When PtSe₂ (Pa-3, No. 205) is calculated with HSE (remark: doubtful: it includes the strain energy of another functional's geometry), the formation energy per atom is -0.2 eV per atom.